DFT results

crystal; symmetry; functional; ħω_p [eV]; vF,rms [×10⁵ m/s]; ρ0 × λ [×10⁻¹⁶ Ω m²]
cubic Pd6IrMn; Fm-3m; r²SCAN; 5.07; 3.65; 7.89